an O vacancy with added H near the interface of orthorhombic Hf0.5Zr0.5O2(100) on amorphous SiO2 (in o-Hf$_{0.5}$Zr$_{0.5}$O$_{2}$, 0.7 Å away from interface 1) was studied in TASK (remark: one site in one model; the passivant doesn't stay bonded at the defect; includes a wider rearrangement of the stack; its depth differs with its charge; the same calculation in HSE06 missed its lab check), where its (+3/+1) charge transition level above the VBM of orthorhombic Hf$_{0.5}$Zr$_{0.5}$O$_{2}$ equals 2.77 eV.